Compound & Theory & Remark & Result \\
\hline
decomposition of surface-bound CH2CCH to surface-bound CHCCH and hydrogen adatom on Mo(321) & RPBE//rev-vdW-DF2 & - & Ea from the adsorbed reactant 0.58 eV \\
surface reaction AlH2* → AlH* + H* on the Al-terminated γ-TiAl(110) surface & r2SCAN+rVV10//rev-vdW-DF2 & this method puts whole depositions too far uphill; the slab's lower magnetic state isn't used & surface reaction energy ΔE, each adsorbate in its own cell -0.61 eV \\